DFT results

Li$_{2}$MnCoP$_{2}$ (P-4m2, No. 115) was studied in r2SCAN+rVV10, where its bulk modulus B$_{0}$ equals 86 GPa.
In experiments on Fe (Im-3m), the bulk modulus is 160 GPa (approximate). bcc Fe was studied in SevenNet-0 (machine-learned potential), where its bulk modulus B$_{0}$ equals 96 GPa.
Heusler LiAg$_{2}$In (Fm-3m, No. 225) was studied in DFT (r2SCAN), where its bulk modulus B$_{0}$ equals 70 GPa.
Within PET-OMat-S (machine-learned potential), Ti$_{2}$RuCu (P2$_{1}$/m, No. 11) is found to have a bulk modulus B$_{0}$ of 133 GPa.
ordered InSe$_{0.5}$S$_{0.5}$ (P6$_{3}$mc, No. 186) was studied in PBE+D3(BJ), where its bulk modulus B$_{0}$ equals 28 GPa.
Within DFT (PBE), AlRuO3 (Pm-3m) (remark: not the ground state; doubtful) is found to have a bulk modulus B$_{0}$ of 164 GPa.
ordered Ga$_{0.8}$Al$_{0.2}$N (Cm, No. 8) was studied in PET-OMat-S+D3(BJ) (machine-learned potential), where its bulk modulus B$_{0}$ equals 180 GPa.
Li$_{6}$SbBi (R-3m, No. 166) was studied in DFT (PBE), where its bulk modulus B$_{0}$ equals 30 GPa.